{"compound": "orthorhombic PuCuPb2S5", "space_group": "Cmc21", "method": "r²SCAN", "mean Bader basin volume (Pb) [Å³]": 24.1, "mean Bader basin volume (Cu) [Å³]": 12.8, "mean Bader basin volume (Pu) [Å³]": 18.4, "mean Bader basin volume (S) [Å³]": 26.5}
{"compound": "orthorhombic Ni5Cr", "space_group": "Amm2", "method": "r²SCAN", "mean Bader basin volume (Cr) [Å³]": 10.0, "mean Bader basin volume (Ni) [Å³]": 11.1}
{"compound": "monoclinic UBaRb2Te4", "space_group": "P2/m", "method": "r2SCAN+rVV10", "mean Bader basin volume (Rb) [Å³]": 31.1, "mean Bader basin volume (Ba) [Å³]": 29.0, "mean Bader basin volume (U) [Å³]": 23.9, "mean Bader basin volume (Te) [Å³]": 54.2}
{"compound": "Tl2Hg2NiCl8", "space_group": "C2/m", "method": "r2SCAN+U+rVV10", "mean Bader basin volume (Tl) [Å³]": 28.4, "mean Bader basin volume (Hg) [Å³]": 22.8, "mean Bader basin volume (Ni) [Å³]": 10.9, "mean Bader basin volume (Cl) [Å³]": 27.7}
{"compound": "La2CeAu2Zn2Si4", "space_group": "Immm", "method": "r²SCAN", "mean Bader basin volume (La) [Å³]": 21.9, "mean Bader basin volume (Ce) [Å³]": 21.2, "mean Bader basin volume (Au) [Å³]": 26.7, "mean Bader basin volume (Zn) [Å³]": 15.6, "mean Bader basin volume (Si) [Å³]": 20.1}
{"compound": "orthorhombic Pu2LiN3", "space_group": "Immm", "method": "r²SCAN", "mean Bader basin volume (Li) [Å³]": 3.8, "mean Bader basin volume (Pu) [Å³]": 17.1, "mean Bader basin volume (N) [Å³]": 15.7}
{"compound": "triclinic Np2LiI8", "space_group": "P-1", "method": "r2SCAN+rVV10", "mean Bader basin volume (Li) [Å³]": 4.3, "mean Bader basin volume (Np) [Å³]": 22.3, "mean Bader basin volume (I) [Å³]": 51.9}
{"compound": "monoclinic AgLa5", "space_group": "Cm", "method": "r²SCAN", "mean Bader basin volume (La) [Å³]": 35.3, "mean Bader basin volume (Ag) [Å³]": 33.2}
{"compound": "monoclinic BiEuRa2O6", "space_group": "C2/m", "method": "r²SCAN", "mean Bader basin volume (Ra) [Å³]": 26.8, "mean Bader basin volume (Eu) [Å³]": 14.4, "mean Bader basin volume (Bi) [Å³]": 12.2, "mean Bader basin volume (O) [Å³]": 14.6}
{"compound": "monoclinic Ga2Pd8Ni", "space_group": "C2/m", "method": "r²SCAN", "mean Bader basin volume (Ni) [Å³]": 11.7, "mean Bader basin volume (Pd) [Å³]": 15.7, "mean Bader basin volume (Ga) [Å³]": 11.1}
{"compound": "orthorhombic Pt14IrCo", "space_group": "Amm2", "method": "r²SCAN", "mean Bader basin volume (Co) [Å³]": 9.8, "mean Bader basin volume (Ir) [Å³]": 15.3, "mean Bader basin volume (Pt) [Å³]": 15.5}
{"compound": "orthorhombic NbCe3O4S3", "space_group": "Pbam", "method": "r²SCAN", "mean Bader basin volume (Ce) [Å³]": 18.3, "mean Bader basin volume (Nb) [Å³]": 10.5, "mean Bader basin volume (O) [Å³]": 13.4, "mean Bader basin volume (S) [Å³]": 26.1}